DFT-HSE06 run on GaAl3Bi4O12 [P2] (remark: doubtful: it includes the strain energy of another functional's geometry) finished: ΔE_mix vs. Pcca BiGaO3 and Pcca BiAlO3 = 1.470 meV per atom